Computed values

| formula | system | method | remark | result |
|---|---|---|---|---|
| bare Co(0001) | reaction [C2H5O]* + MoO2Cl2 → Cl* + [C2H5O]MoO2Cl at a full inhibitor layer of ethanol (bound by EtOH → C2H5O* + ½ H2; 5.4 per nm²), 1.47 nm² cell, gas at 10 Pa | transition-state theory on r2SCAN+rVV10 | not checked against measurements; from a constrained structure, not a true saddle; the adsorbed precursor is ionized, so this holds only at about one per cell; the separated products may be too high; the top may be a constrained point on the way into the layer; with estimated vibrations | log10 of the net rate per site in s⁻¹ at 250 °C, for this reaction in the absence of competing ones 2.9; log10 of the net rate per site in s⁻¹ at 400 °C, for this reaction in the absence of competing ones 2.3; log10 of the net rate per site in s⁻¹ at 550 °C, for this reaction in the absence of competing ones 1.9 |
| amorphous HfO2 with 6.7 OH per nm² | reaction Si(nBu)(OH)3 → Si(nBu)(OH)2* + OH* (Si(nBu)(OH)3 = butyltrihydroxysilane), 1.19 nm² cell, gas at 10 Pa | transition-state theory on optB88-vdW//r2SCAN+rVV10 | r2SCAN+rVV10 missed its lab check on sticking probabilities; one patch of a glass that a learned potential made; other bonds change too; the product can fall back, so it assumes a further step that takes 1 s; with estimated vibrations | log10 of the net rate per site in s⁻¹ at 150 °C, for this reaction in the absence of competing ones -8.9; log10 of the net rate per site in s⁻¹ at 250 °C, for this reaction in the absence of competing ones -7.3; log10 of the net rate per site in s⁻¹ at 350 °C, for this reaction in the absence of competing ones -7.5; log10 of the net rate per site in s⁻¹ at 450 °C, for this reaction in the absence of competing ones -8.7 |
| bare W(110) | reaction MoCl5 → MoCl4* + Cl* at a full inhibitor layer of butylamine (bound by BuNH2 → C4H10N* + ½ H2; 6.1 per nm²), less one molecule per cell,, 1.48 nm² cell, gas at 10 Pa | transition-state theory on rev-vdW-DF2//r2SCAN+rVV10 | not checked against measurements; from a constrained structure, not a true saddle; other bonds change too; the adsorbed precursor is ionized, so this holds only at about one per cell; the inhibitors move aside, over an unknown barrier; the top may be a constrained point on the way into the layer; with estimated vibrations | log10 of the net rate per site in s⁻¹ at 250 °C, for this reaction in the absence of competing ones 0.2; log10 of the net rate per site in s⁻¹ at 400 °C, for this reaction in the absence of competing ones 0.3; log10 of the net rate per site in s⁻¹ at 550 °C, for this reaction in the absence of competing ones 0.1 |
| amorphous Si3N4 with 4.3×10¹⁴ cm⁻² NH2 and 4.3×10¹⁴ cm⁻² NH | reaction [C2H3O2]* + MoO2(acac)2 → acac* + [C2H3O2]MoO2(acac) (MoO2(acac)2 = bis(acetylacetonato)dioxomolybdenum) at a full inhibitor layer of acetic acid (bound by AcOH + NH2* → C2H3O2* + NH3; 4.3 per nm²), 10 Pa gas pressure, 1.16 nm² cell | transition-state theory on optB88-vdW//r2SCAN+rVV10 | not checked against measurements; a higher saddle may lie on the way; from a constrained structure, not a true saddle; its edge-sharing tetrahedra may be unusually reactive; one patch of a glass that a learned potential made; the slab has a lower form; with estimated vibrations | log10 of the net rate per site in s⁻¹ at 150 °C, for this reaction in the absence of competing ones -25.8; log10 of the net rate per site in s⁻¹ at 250 °C, for this reaction in the absence of competing ones -21.7; log10 of the net rate per site in s⁻¹ at 350 °C, for this reaction in the absence of competing ones -18.9 |
| amorphous Al2O3 with 7.2 OH per nm² | reaction [C5H9O2]* + Mo(CO)6 → [C5H9O2]Mo(CO)5* + CO at a full inhibitor layer of pivalic acid (bound by tBuCOOH + OH* → C5H9O2* + H2O; 3.6 per nm²), less one molecule per cell,, 1.11 nm² cell, gas at 10 Pa | transition-state theory on rev-vdW-DF2//r2SCAN+rVV10 | not checked against measurements; one patch of a glass that a learned potential made; the slab has a lower form; with estimated vibrations | log10 of the net rate per site in s⁻¹ at 150 °C, for this reaction in the absence of competing ones -18.5; log10 of the net rate per site in s⁻¹ at 250 °C, for this reaction in the absence of competing ones -15.0; log10 of the net rate per site in s⁻¹ at 350 °C, for this reaction in the absence of competing ones -12.6 |
| bare Ru(0001) | reaction Hf(NO3)4 → HfN4O12* (with its ring open) at a full inhibitor layer of aniline (bound by aniline → C6H6N* + ½ H2; 1.9 per nm²), 1.57 nm² cell, gas at 10 Pa | transition-state theory on optB88-vdW//r2SCAN+rVV10 | not checked against measurements; from a constrained structure, not a true saddle; with estimated vibrations | log10 of the net rate per site in s⁻¹ at 150 °C, for this reaction in the absence of competing ones 4.1; log10 of the net rate per site in s⁻¹ at 250 °C, for this reaction in the absence of competing ones 4.0; log10 of the net rate per site in s⁻¹ at 350 °C, for this reaction in the absence of competing ones 4.0 |
| Cu2O(100) surface bearing 5.6 bridging OH groups per nm², representing the native oxide of copper | reaction O-H* + HfCl4 → O-HfCl3* + HCl at a full inhibitor layer of butanethiol (bound by BuSH + OH* → C4H9S* + H2O; 5.6 per nm²), less one molecule per cell,, 10 Pa gas pressure, 1.43 nm² cell | transition-state theory on rev-vdW-DF2//r2SCAN+rVV10 | not checked against measurements; with estimated vibrations | log10 of the net rate per site in s⁻¹ at 150 °C, for this reaction in the absence of competing ones -10.7; log10 of the net rate per site in s⁻¹ at 250 °C, for this reaction in the absence of competing ones -8.7; log10 of the net rate per site in s⁻¹ at 350 °C, for this reaction in the absence of competing ones -7.4 |
| amorphous Ta2O5 with 4.7 OH per nm² | reaction MoCl5 → MoCl4* + Cl* at a full inhibitor layer of aniline (bound by aniline + OH* → C6H6N* + H2O; 3.9 per nm²), less one molecule per cell,, 1.27 nm² cell, gas at 10 Pa | transition-state theory on r2SCAN+rVV10 | not checked against measurements; a product has no bond to the surface, and might desorb; an unconfirmed saddle; one patch of a glass that a learned potential made; the adsorbed precursor is ionized, so this holds only at about one per cell; the product can fall back, so it assumes a further step that takes 1 s; the slab has a lower form; with estimated vibrations | log10 of the net rate per site in s⁻¹ at 250 °C, for this reaction in the absence of competing ones -6.1; log10 of the net rate per site in s⁻¹ at 400 °C, for this reaction in the absence of competing ones -7.7; log10 of the net rate per site in s⁻¹ at 550 °C, for this reaction in the absence of competing ones -8.6 |
| H-terminated Si(100)-(2×1), one H per surface dimer atom | reaction Si-H* + MoO2Cl2 → Si-MoO2Cl* + HCl at a full inhibitor layer of butylphosphonic acid (bound by BuPO3H2 + H* → PC4H10O3* + H2; 5.1 per nm²), 10 Pa gas pressure, 1.18 nm² cell | transition-state theory on r2SCAN+rVV10 | not checked against measurements; from a constrained structure, not a true saddle; other bonds change too; the final products' energy is unknown; with estimated vibrations | log10 of the net rate per site in s⁻¹ at 250 °C, for this reaction in the absence of competing ones -38.6; log10 of the net rate per site in s⁻¹ at 400 °C, for this reaction in the absence of competing ones -29.9; log10 of the net rate per site in s⁻¹ at 550 °C, for this reaction in the absence of competing ones -24.3 |
| TiN(100) (clean surface) | reaction MoO2Cl2 → MoO2Cl* + Cl* at a full inhibitor layer of thiophene (bound by thiophene → C4H3S* + ½ H2; 3.9 per nm²), less one molecule per cell,, 10 Pa gas pressure, 1.78 nm² cell | transition-state theory on r2SCAN+rVV10 | not checked against measurements; its electronic state is in doubt; the inhibitors move aside, over an unknown barrier; the product can fall back, so it assumes a further step that takes 1 s; with estimated vibrations | log10 of the net rate per site in s⁻¹ at 250 °C, for this reaction in the absence of competing ones -2.7; log10 of the net rate per site in s⁻¹ at 400 °C, for this reaction in the absence of competing ones -1.9; log10 of the net rate per site in s⁻¹ at 550 °C, for this reaction in the absence of competing ones -1.3 |
| OH-terminated amorphous SiO2 (4.1 OH nm⁻²) | reaction O-H* + RuCpEt(CO)2 → O-Ru(C5H5)(CO)2* + C2H6 (RuCpEt(CO)2 = dicarbonyl(cyclopentadienyl)(ethyl)ruthenium) at a full inhibitor layer of (dimethylamino)trimethylsilane (bound by SiMe3(NMe2) + H* → SiC3H9* + C2H7N; 2.8 per nm²), 10 Pa gas pressure, 1.45 nm² cell | transition-state theory on HSE06-D3(BJ)//r2SCAN+rVV10 | not checked against measurements; from a constrained structure, not a true saddle; one patch of a glass that a learned potential made; the final products' energy is unknown; the slab has a lower form; with estimated vibrations | log10 of the net rate per site in s⁻¹ at 150 °C, for this reaction in the absence of competing ones -41.7; log10 of the net rate per site in s⁻¹ at 250 °C, for this reaction in the absence of competing ones -34.0; log10 of the net rate per site in s⁻¹ at 350 °C, for this reaction in the absence of competing ones -28.7 |
| a-WO3 with 4.1 OH/nm² (W native oxide model) | reaction Mo(CO)6 → Mo(CO)5* + CO, 10 Pa gas pressure, 1.46 nm² cell | transition-state theory on r2SCAN+rVV10 | this method missed its lab check on sticking probabilities; an approximate top, which may be no true saddle; one patch of a glass that a learned potential made | log10 of the net rate per site in s⁻¹ at 150 °C, for this reaction in the absence of competing ones -7.7; log10 of the net rate per site in s⁻¹ at 250 °C, for this reaction in the absence of competing ones -6.2; log10 of the net rate per site in s⁻¹ at 350 °C, for this reaction in the absence of competing ones -5.1; log10 of the net rate per site in s⁻¹ at 450 °C, for this reaction in the absence of competing ones -4.3 |
| bare copper(111) | reaction TaCl5 → TaCl4* + Cl* at a full inhibitor layer of aniline (bound by aniline → C6H6N* + ½ H2; 5.4 per nm²), 10 Pa gas pressure, 1.48 nm² cell | transition-state theory on rev-vdW-DF2//r2SCAN+rVV10 | not checked against measurements; a surface atom is drawn up, over an unknown barrier; from a constrained structure, not a true saddle; its electronic state is in doubt; the final products' energy is unknown; with estimated vibrations | log10 of the net rate per site in s⁻¹ at 250 °C, for this reaction in the absence of competing ones -21.5; log10 of the net rate per site in s⁻¹ at 400 °C, for this reaction in the absence of competing ones -16.8; log10 of the net rate per site in s⁻¹ at 550 °C, for this reaction in the absence of competing ones -13.7 |
| amorphous MoO3 surface bearing 4.1 OH groups per square nanometer, a model of the native oxide on Mo metal | reaction MoCp2H2 → MoH(C5H5)2* + H* (MoCp2H2 = bis(cyclopentadienyl)dihydridomolybdenum), 10 Pa gas pressure, 1.46 nm² cell | transition-state theory on HSE06-D3(BJ)//r2SCAN+rVV10 | r2SCAN+rVV10 missed its lab check on sticking probabilities; one patch of a glass that a learned potential made; the path was followed in a higher electronic state; the product can fall back, so it assumes a further step that takes 1 s; with estimated vibrations | log10 of the net rate per site in s⁻¹ at 150 °C, for this reaction in the absence of competing ones -15.4; log10 of the net rate per site in s⁻¹ at 250 °C, for this reaction in the absence of competing ones -12.4; log10 of the net rate per site in s⁻¹ at 350 °C, for this reaction in the absence of competing ones -10.3; log10 of the net rate per site in s⁻¹ at 450 °C, for this reaction in the absence of competing ones -8.8 |
| bare molybdenum(110) | reaction SiMe3(OMe) → C4H11OSi* + H* (by C-H scission; SiMe3(OMe) = methoxytrimethylsilane), 10 Pa gas pressure, 1.12 nm² cell | transition-state theory on r2SCAN+rVV10 | this method missed its lab check on sticking probabilities; assumes that the H is carried off; with estimated vibrations | log10 of the net rate per site in s⁻¹ at 150 °C, for this reaction in the absence of competing ones 4.4; log10 of the net rate per site in s⁻¹ at 250 °C, for this reaction in the absence of competing ones 4.3; log10 of the net rate per site in s⁻¹ at 350 °C, for this reaction in the absence of competing ones 4.0; log10 of the net rate per site in s⁻¹ at 450 °C, for this reaction in the absence of competing ones 3.6 |
| hydroxylated m-ZrO2(-111) with 4.5 × 10¹⁴ bridging OH/cm² | reaction Ru(tmm)(CO)3 → Ru(tmm)(CO)2* + CO (Ru(tmm)(CO)3 = tricarbonyl(trimethylenemethane)ruthenium) at a full inhibitor layer of butanethiol (bound by BuSH + OH* → C4H9S* + H2O; 3.0 per nm²), less one molecule per cell,, 10 Pa gas pressure, 1.33 nm² cell | transition-state theory on r2SCAN+rVV10 | not checked against measurements; from a constrained structure, not a true saddle; other bonds change too; the constraint may raise the top; with estimated vibrations | log10 of the net rate per site in s⁻¹ at 150 °C, for this reaction in the absence of competing ones -12.6; log10 of the net rate per site in s⁻¹ at 250 °C, for this reaction in the absence of competing ones -10.4; log10 of the net rate per site in s⁻¹ at 350 °C, for this reaction in the absence of competing ones -8.8 |
| amorphous TiO2 with 4.1 OH per nm² | reaction O-H* + MoCl5 → O-MoCl4* + HCl, 1.46 nm² cell, gas at 10 Pa | transition-state theory on rev-vdW-DF2//r2SCAN+rVV10 | this method missed its lab check on sticking probabilities; includes a surface proton's move; one patch of a glass that a learned potential made; with estimated vibrations | log10 of the net rate per site in s⁻¹ at 150 °C, for this reaction in the absence of competing ones 4.2; log10 of the net rate per site in s⁻¹ at 250 °C, for this reaction in the absence of competing ones 3.9; log10 of the net rate per site in s⁻¹ at 350 °C, for this reaction in the absence of competing ones 3.2; log10 of the net rate per site in s⁻¹ at 450 °C, for this reaction in the absence of competing ones 2.6 |
| Si0.5Ge0.5(100), with OH on each dimer's Si and H on its Ge, on alternate sides of the row | reaction Ge-H* + aniline → Ge-NHPh* + H2, 10 Pa gas pressure, 1.22 nm² cell | transition-state theory on r2SCAN+rVV10 | this method missed its lab check on sticking probabilities; one random arrangement of the alloy; with estimated vibrations | log10 of the net rate per site in s⁻¹ at 150 °C, for this reaction in the absence of competing ones -13.6; log10 of the net rate per site in s⁻¹ at 250 °C, for this reaction in the absence of competing ones -11.2; log10 of the net rate per site in s⁻¹ at 350 °C, for this reaction in the absence of competing ones -9.6; log10 of the net rate per site in s⁻¹ at 450 °C, for this reaction in the absence of competing ones -8.5 |